Simulation summary

Compound	Space group	System	Theory	Result
ZrS3 (zirconium trisulphide)	P21/m, no. 11	atomically thin sheet, 2 ML	HSE06+D3	mean nearest-neighbour (NN) spacing 2.322 Å; thickness t measured between outermost atomic centres 15.02 Å; average interlayer spacing 9.138 Å
scheelite erbium vanadate(001) surface	-	11.0 Å thick layer	PBEsol	mean nearest-neighbour (NN) spacing 1.809 Å; extent of the slab's atomic coordinates along the surface normal 10.05 Å; shortest interatomic distance 1.689 Å
Pt2Sn3(11-20) surface	R-3c, no. 167	10.2 Å thick layer	r2SCAN	mean nearest-neighbour (NN) spacing 2.600 Å; extent of the slab's atomic coordinates along the surface normal 8.882 Å; shortest interatomic distance 2.591 Å
TaNb2Al9(110) surface	C2/m, no. 12	10.5 Å thick layer	r2SCAN	mean nearest-neighbour (NN) spacing 2.659 Å; extent of the slab's atomic coordinates along the surface normal 9.242 Å; shortest interatomic distance 2.604 Å
Y2Zn6Ge3(10-10) surface	P-62m, no. 189	19.4 Å thick layer	r2SCAN	mean nearest-neighbour (NN) spacing 2.584 Å; extent of the slab's atomic coordinates along the surface normal 18.19 Å; shortest interatomic distance 2.460 Å
monoclinic AlNbO4	C2/m	(001) surface, 6.2 Å film	r2SCAN	mean nearest-neighbour (NN) spacing 1.859 Å; extent of the slab's atomic coordinates along the surface normal 4.600 Å; shortest interatomic distance 1.787 Å
Heusler TaCo2Al(110) surface	-	6.2 Å thick layer	r2SCAN	mean nearest-neighbour (NN) spacing 2.493 Å; extent of the slab's atomic coordinates along the surface normal 4.290 Å; shortest interatomic distance 2.451 Å
MgY3Pd2CuAl2(110) surface	Amm2, no. 38	3.8 Å thick layer	r2SCAN	mean nearest-neighbour (NN) spacing 2.604 Å; extent of the slab's atomic coordinates along the surface normal 3.590 Å; shortest interatomic distance 2.497 Å
MgCdSeTe(11-20) surface	R3m, no. 160	6.6 Å thick layer	HSE06	mean nearest-neighbour (NN) spacing 2.617 Å; extent of the slab's atomic coordinates along the surface normal 5.036 Å; shortest interatomic distance 2.518 Å
Au2Cu3Al2	-	slab cut parallel to the (001) plane, ~13 Å thick, indexed on the ordered crystal's axes, outermost Al replaced by Si	PBEsol	mean nearest-neighbour (NN) spacing 2.519 Å; thickness t measured between outermost atomic centres 10.89 Å; substituent–host NN distance in the slab 2.422 Å
TaV5W6	-	slab cut parallel to the (001) plane, ~13 Å slab cut parallel to {110} of the cubic parent structure, with Nb occupying the outermost V sites	PBEsol	mean nearest-neighbour (NN) spacing 2.647 Å; thickness t measured between outermost atomic centres 11.18 Å; substituent–host NN distance in the slab 2.658 Å
NbRhAl2(110) surface	P4/mmm, no. 123	10.4 Å thick layer	r2SCAN	mean nearest-neighbour (NN) spacing 2.594 Å; extent of the slab's atomic coordinates along the surface normal 8.390 Å; shortest interatomic distance 2.509 Å